Computed values

| compound | space group | system | method | result |
|---|---|---|---|---|
| CdSe<sub>2</sub>Sn | R-3m, rhombohedral | - | DFT (LDA) | volume per atom 23.5 Å^3/atom |
| B3 OZn | - | biaxially strained by +0.75% in the (001) plane | PET-MAD-S 1.6+D3(BJ) (machine-learned potential) | energy difference ΔE with respect to the unstrained lattice 0.431 meV per atom; mean in-plane normal stress in the tension-positive convention 0.705 GPa |
| ordered Mg<sub>0.5</sub>Zn<sub>0.5</sub>Se | P3m1, trigonal | - | revTPSS | hole effective mass (harmonic mean over directions) 0.370 m₀ |
| CGe | R-3m, rhombohedral | uniaxial [0001] strain of +2.4% | GFN1-xTB (tight binding) | hole effective mass (harmonic mean over directions) 0.226 m₀; energy difference ΔE with respect to the unstrained lattice 7.255 meV per atom; applied uniaxial stress (σ > 0 for tension) 7.266 GPa |